Calculations on the step 1,5-COD* → cyclo[CH$_2$CH$_2$CHCHCH$_2$CHCHCH]* + H* at Ir(100) (cod: 1,5-cyclooctadiene) with rev-vdW-DF2 (remark: this method missed its lab check) yield an activation energy from the adsorbed reactant of 0.35 eV and a transition-state level on the energy profile, with the gas-phase reactant as zero of -2.48 eV.